Simulation summary

Task: estimate the DFT-r2SCAN result for a Ga vacancy near the interface of SiO2 on the polar faces of GaN (6.0 Å into the GaN from interface 1, the Ga face, (0001), of GaN against SiO2, at a site bonded to 4 N) (remark: one site in one model; a metastable level in HSE06; the defect moves or rebonds away from this site; the same calculation in HSE06 missed its lab check).
Answer: thermodynamic charge-state transition energy (+2/+1) from the valence band top of GaN 0.30 eV and thermodynamic charge-state transition energy (+1/0) from the valence band top of GaN 0.11 eV